DFT results

Calculations on an O atom (of a hydroxyl; neighbours Ga at 1.93 Å (which has 4 O), In at 2.25 Å (5 O), Zn at 2.27 Å (4 O); H at 1.018 Å; 1.02 Å from the defect) at interstitial H (charge -1; as a hydroxyl; nearest metals Zn at 2.4 Å, Ga at 2.5 Å, In at 2.6 Å, In at 2.7 Å and Zn at 3.0 Å) in amorphous InGaZnO$_{4}$ generated with a cooling rate of 3 K/ps with r2SCAN (remark: not checked against measurements; a learned potential made the glass; it may ionize in a larger cell; metals trap two of the electrons, and in HSE06 such forms are almost never as stable as charge +1; includes a lasting rearrangement of the glass; without the cell's charged background, about 0.2 eV higher per unit of positive charge; with the core hole its sign may differ) yield an initial-state O 1s binding-energy shift (relative to its element's mean in the defect-free film) of 1.22 eV and an initial-state O 1s binding-energy shift (relative to the same atom without the defect) of 0.54 eV.